Calculations on the (11-20) surface of Cd2SeTe (P3m1, trigonal) (film thickness 8.9 Å) with DFT (LDA) yield an electron affinity of 4.4 eV. Calculations on the (11-20) surface of InScN2 (P3m1, trigonal) (film thickness 5.3 Å) with PW91 yield an electron affinity of 3.5 eV. With DFT (r2SCAN), we obtain for the (11-20) surface of SiSn (P63mc, hexagonal) (H-capped slab of thickness 6.3 Å) an electron affinity of 3.0 eV. Calculations on an isolated sheet of TiSSe (R3m, rhombohedral) (number of layers: 2) with DFT (LDA) (remark: doubtful) yield an electron affinity of 6.0 eV. Experiment gives ZnO (phase not stated) an electron affinity of 4.1 eV (from conduction band level relative to vacuum). With HSE06@PBE, we obtain for the (001) surface of rock-salt ZnO (Fm-3m) (10.7 Å film) an electron affinity of 4.0 eV. Calculations on the (010) surface of PdSeS (P21/c, monoclinic) (film thickness 5.8 Å) with DFT-PBEsol yield an electron affinity of 4.7 eV. Calculations on the (100) surface of BiMgK (P4/nmm, tetragonal) (film thickness 12.2 Å) with DFT-PBE yield an electron affinity of 3.1 eV. With DFT-PBEsol, we obtain for the (11-20) surface of BiNaSSe (R3m, rhombohedral) (film thickness 8.2 Å) an electron affinity of 3.2 eV. With DFT-PBEsol, we obtain for the (001) surface of Ir2SbAsS2 (P21) (5.9 Å film) an electron affinity of 4.5 eV. Calculations on the (010) surface of SnGeSi4 (Imm2) (18.0 Å film, hydrogen-capped) with DFT-PBEsol yield an electron affinity of 3.8 eV. With DFT-PBEsol, we obtain for the (11-20) surface of AlAuLi2As2 (R3m, rhombohedral) (film thickness 8.5 Å) an electron affinity of 3.5 eV. Calculations on the (11-20) surface of ZnScInO4 (R3m, rhombohedral) (film thickness 8.5 Å) with DFT-PBE yield an electron affinity of 3.1 eV.